According to r2SCAN on PBEsol geometries, Co_Zr at the prismatic ⟨a⟩ edge dislocation in hexagonal zirconium (P63/mmc) (b = 1/3⟨11-20⟩, ξ ∥ [0001], gliding on (1-100), periodic images of the defect 10.2 Å apart along the line) (remark: this method missed its lab check in other metals) has a dislocation binding energy E_b (E_b > 0 means attraction) of 1.42 eV.
According to DFT (r2SCAN), Ga-site Ni at a full basal ⟨a⟩ screw dislocation in hexagonal gallium nitride (P63mc) (Burgers vector 1/3⟨11-20⟩, line along ⟨11-20⟩, core structure: shuffle set, in the middle of a six-membered ring, one defect per 12.7 Å of line) (remark: this method missed its lab check in Si) has a binding energy to the dislocation (positive = attractive) for a mid-gap Fermi level, charge state -1 at the core and 0 in the bulk of 0.60 eV, a defect–dislocation interaction energy at defect charge q = 0, with attraction counted as positive of 0.44 eV and a defect–dislocation interaction energy at defect charge q = -1, with attraction counted as positive of 0.93 eV.
At the DFT (r2SCAN) level, substitutional Sn on the Al site at a pure-screw threading dislocation (b = c) in hexagonal aluminum nitride (P63mc) ([0001] Burgers vector, [0001] line, energetically preferred core among those found, defect–defect distance along the line 10.0 Å) (remark: this method missed its lab check in Si) shows an E_b to the dislocation (E_b > 0 attractive), E_F − E_VBM = 1.18 eV of 1.61 eV and an E_b to the dislocation (E_b > 0 attractive), E_F − E_VBM = 3.33 eV of 3.53 eV.
At the dielectric-dependent r2SCAN hybrid on r2SCAN geometries level, substitutional Nb on the Si site at the C core of the basal 90° Shockley partial dislocation in hexagonal silicon carbide (P63mc) (4H polytype, Burgers vector 1/3⟨1-100⟩, line along ⟨11-20⟩, glide plane (0001), core structure: glide set, with the single-period reconstruction, one defect per 12.3 Å of line) (remark: the same calculation in r2SCAN missed its lab check in Si) shows a binding energy to the dislocation (positive = attractive) for a mid-gap Fermi level, charge state 0 at the core and +1 in the bulk of 1.74 eV.
According to DFT (r2SCAN), B-site Ti at a perfect (undissociated) screw dislocation in cubic boron nitride (F-43m) (b = 1/2⟨110⟩, ξ ∥ ⟨110⟩, lowest-energy core among those found, 10.2 Å of line per defect) (remark: this method missed its lab check in Si) has an E_b to the dislocation (E_b > 0 attractive), E_F − E_VBM = 1.66 eV of 2.35 eV and an E_b to the dislocation (E_b > 0 attractive), E_F − E_VBM = 3.68 eV of 2.70 eV.
At the DFT (PBEsol) level, Sn_Nb at the 1/2⟨111⟩ screw dislocation in cubic niobium (Im-3m) (1/2⟨111⟩ dislocation, line along ⟨111⟩, one defect every 8.5 Å along the dislocation) (remark: the same calculation in r2SCAN missed its lab check in other metals; only the best place tried, as it's hardly bound or is repelled) shows a dislocation binding energy E_b (E_b > 0 means attraction) of -0.07 eV.
At the DFT (r2SCAN) level, Bi substituting for As at the As-core 60° perfect dislocation in cubic gallium arsenide (F-43m) (Burgers vector 1/2⟨110⟩, line along ⟨110⟩, glide plane (111), core structure: glide set, with a 5/7 ring and a single period, one defect per 16.0 Å of line) (remark: this method missed its lab check in Si) shows an E_b to the dislocation (E_b > 0 attractive), E_F − E_VBM = 0.16 eV of 0.68 eV and an E_b to the dislocation (E_b > 0 attractive), E_F − E_VBM = 0.72 eV of 0.56 eV.
At the dielectric-dependent r2SCAN hybrid on r2SCAN geometries level, Si on Ga's site at the P core of the perfect 60° dislocation in GaP (F-43m) (Burgers vector 1/2⟨110⟩, line along ⟨110⟩, glide plane (111), core structure: glide set, with a 5/7 ring and a single period, one defect per 15.4 Å of line) (remark: the same calculation in r2SCAN missed its lab check in Si; includes the potential of a charged line, which depends on the cell) shows a defect–dislocation interaction energy at defect charge q = +1, with attraction counted as positive of 0.63 eV.
According to RPBE on PBEsol geometries, Ta on W's site at the ⟨100⟩ edge dislocation in W (Im-3m) (Burgers vector ⟨100⟩, line along ⟨011⟩, glide plane (011), one defect per 8.9 Å of line) (remark: the same calculation in r2SCAN missed its lab check) has a dislocation binding energy E_b (E_b > 0 means attraction) of 0.32 eV.
According to r2SCAN on PBEsol geometries, N interstitial at the 1/2⟨111⟩ edge dislocation in cubic tantalum (Im-3m) (b = 1/2⟨111⟩, line direction ⟨112⟩, slip plane (110), defect spacing of 8.0 Å along the line) (remark: this method missed its lab check) has a dislocation binding energy E_b (E_b > 0 means attraction) of 0.28 eV.
At the HSE06 on r2SCAN geometries level, C-site Co impurity at the 30-degree Shockley partial dislocation in cubic carbon (Fd-3m) (Burgers vector 1/6⟨112⟩, line along ⟨110⟩, glide plane (111), core structure: glide set, with its core atoms paired along the line, one defect per 10.1 Å of line) (remark: the same calculation in r2SCAN missed its lab check in Si) shows an E_b to the dislocation (E_b > 0 attractive), E_F − E_VBM = 0.07 eV of 1.51 eV and an E_b to the dislocation (E_b > 0 attractive), E_F − E_VBM = 5.13 eV of 3.08 eV.
At the dielectric-dependent r2SCAN hybrid on r2SCAN geometries level, interstitial Li at the B core of the 30° Shockley partial in BAs (F-43m) (Burgers vector 1/6⟨112⟩, line along ⟨110⟩, glide plane (111), core structure: glide set, with its core atoms paired along the line, one defect per 13.5 Å of line) (remark: the same calculation in r2SCAN missed its lab check in Si; includes the potential of a charged line, which depends on the cell) shows a defect–dislocation interaction energy at defect charge q = +1, with attraction counted as positive of 1.03 eV.
According to dielectric-dependent r2SCAN hybrid on r2SCAN geometries, the Zn vacancy at the Se-core 30° Shockley partial in cubic zinc selenide (F-43m) (dislocation with b = 1/6⟨112⟩ and u = ⟨110⟩ on the (111) slip plane, lowest-energy core found, one defect per 16.0 Å of dislocation) (remark: the same calculation in r2SCAN missed its lab check in Si; the core shifts or is rebuilt, so it depends on the defects' spacing) has a binding energy to the dislocation (positive = attractive) for a mid-gap Fermi level, charge state 0 at the core and -2 in the bulk of 0.64 eV.
According to dielectric-dependent r2SCAN hybrid on r2SCAN geometries, Ge-site S impurity at the 90-degree Shockley partial dislocation in cubic germanium (Fd-3m) (Burgers vector 1/6⟨112⟩, line along ⟨110⟩, glide plane (111), core structure: glide set, with the double-period reconstruction, one defect per 16.1 Å of line) (remark: the same calculation in r2SCAN missed its lab check in Si; an electronic state is unsure) has a binding energy to the dislocation (positive = attractive) for a mid-gap Fermi level, charge state 0 at the core and +1 in the bulk of 1.45 eV.
According to dielectric-dependent r2SCAN hybrid on r2SCAN geometries, Mn on an interstitial site at the Shockley partial with a 90° angle between Burgers vector and dislocation line in cubic silicon (Fd-3m) (Burgers vector 1/6⟨112⟩, line along ⟨110⟩, glide plane (111), core structure: glide set, with the double-period reconstruction, one defect per 15.4 Å of line) (remark: the same calculation in r2SCAN missed its lab check) has a defect–dislocation interaction energy at defect charge q = +1, with attraction counted as positive of 0.38 eV.
At the HSE06 on r2SCAN geometries level, substitutional Si on the Al site at the Sb-core 30° Shockley partial in cubic aluminum antimonide (F-43m) (Burgers vector 1/6⟨112⟩, line along ⟨110⟩, glide plane (111), core structure: glide set, with its core atoms paired along the line, one defect per 17.5 Å of line) (remark: the same calculation in r2SCAN missed its lab check in Si; the core shifts or is rebuilt, so it depends on the defects' spacing; includes the potential of a charged line, which depends on the cell) shows a binding energy to the dislocation (positive = attractive) for a mid-gap Fermi level, charge state -1 at the core and +1 in the bulk of 0.33 eV, a defect–dislocation interaction energy at defect charge q = +1, with attraction counted as positive of 0.06 eV and a defect–dislocation interaction energy at defect charge q = -1, with attraction counted as positive of 1.53 eV.